DFT results

Calculations on Na2HgO2 (I4/mmm) with r2SCAN + SOC yield a SOC-induced valence-band spin splitting of 0.00 meV, a spin-splitting coefficient α_VB of 0.00 eV Å, a CB spin splitting of 0.00 meV and a conduction band spin splitting parameter α_c of 0.00 eV Å.

Calculations on RbAg3SeS (C2/m) with r2SCAN + SOC yield a SOC-induced valence-band spin splitting of 0.00 meV, a spin-splitting coefficient α_VB of 0.00 eV Å, a CB spin splitting of 0.00 meV and a conduction band spin splitting parameter α_c of 0.00 eV Å.

Calculations on Fr2PdAs2 (Cmcm) with r2SCAN + SOC yield a SOC-induced valence-band spin splitting of 0.00 meV, a spin-splitting coefficient α_VB of 0.00 eV Å, a CB spin splitting of 0.00 meV and a conduction band spin splitting parameter α_c of 0.00 eV Å.

With r2SCAN + SOC, we obtain for Cs2TlIrI6 (Fm-3m) a SOC-induced valence-band spin splitting of 0.00 meV, a spin-splitting coefficient α_VB of 0.00 eV Å, a CB spin splitting of 0.00 meV and a conduction band spin splitting parameter α_c of 0.00 eV Å.